crystal  case  functional  remark  result
Si(111), with one H on each top Si atom  etch step (*Si)SiH2F + HCl(g) → *SiH + SiH2ClF(g) (HCl breaking the last Si-Si back bond), 1.15 nm² cell  transition-state theory on ωB97M-V//r²SCAN+rVV10 with a CCSD(T) cluster correction  r2SCAN+rVV10 missed its lab check on barriers  log10(rate/s⁻¹) per free site, from the gas at 1 Torr and 25 °C -20.0; log10(rate/s⁻¹) per free site, from the gas at 1 Torr and 250 °C -10.5; log10(rate/s⁻¹) per free site, from the gas at 1 Torr and 600 °C -5.3; log10 k (k in s⁻¹) at 25 °C, starting from the adsorbed state -13.8; log10 k (k in s⁻¹) at 250 °C, starting from the adsorbed state -3.1
pristine (110) facet of InP  reaction AsH3(g) → AsH2* + H* (dissociative adsorption; AsH2 goes to the In atom and H to the P atom) at two bonded surface atoms (bare In and bare P), lateral cell size 1.47 nm²  transition-state theory on HSE06-D3(BJ)//r²SCAN+rVV10  r2SCAN+rVV10 missed its lab check on barriers  log10(r/s⁻¹) per free site from the gas at 1 Torr and 400 °C 0.3; log10(r/s⁻¹) per free site from the gas at 1 Torr and 550 °C 0.8; log10(r/s⁻¹) per free site from the gas at 1 Torr and 700 °C 1.2; log10 k for the surface reaction of the adsorbed reactant (k in s⁻¹, 400 °C) 4.5; log10 k for the surface reaction of the adsorbed reactant (k in s⁻¹, 550 °C) 6.0; log10 k for the surface reaction of the adsorbed reactant (k in s⁻¹, 700 °C) 6.9
Si(001)-2x1:H  reaction SnH4(g) + H* → SnH3* + H2(g) (exchange with a surface group; the two bonds swap partners) at a surface Ge atom next to Si, lateral cell area of 2.36 nm²  transition-state theory on HSE06-D3(BJ)//r²SCAN+rVV10  not checked against measurements  log10(rate/s⁻¹) per free site from the gas at 1 Torr, 400 °C -8.6; log10(rate/s⁻¹) per free site from the gas at 1 Torr, 600 °C -5.8; log10(rate/s⁻¹) per free site from the gas at 1 Torr, 800 °C -4.1; log10(rate/s⁻¹) per free site from the gas at 1 Torr, 1000 °C -2.8; log10 k (s⁻¹) for barrier crossing from the adsorbed state, 400 °C -1.3; log10 k (s⁻¹) for barrier crossing from the adsorbed state, 600 °C 1.8
hydroxylated α-cristobalite SiO₂(101) surface with a single-silanol density of 4.9 OH/nm²  etch step (*NH)(*O)2SiF + CH3F(g) → (*O)2SiF2···*NH(CH3) (CH3F adding across the Si-N back bond; NH in place of one of the site's O neighbours), A = 1.63 nm² per surface cell  transition-state theory on ωB97M-V//r²SCAN+rVV10 with a CCSD(T) cluster correction  r2SCAN+rVV10 missed its lab check on barriers  log10(rate/s⁻¹) per free site, from the gas at 1 Torr and 25 °C -40.9; log10(rate/s⁻¹) per free site, from the gas at 1 Torr and 250 °C -22.7; log10(rate/s⁻¹) per free site, from the gas at 1 Torr and 600 °C -12.8; log10 k (k in s⁻¹) at 25 °C, starting from the adsorbed state -35.4; log10 k (k in s⁻¹) at 250 °C, starting from the adsorbed state -15.3; log10 k (k in s⁻¹) at 600 °C, starting from the adsorbed state -4.6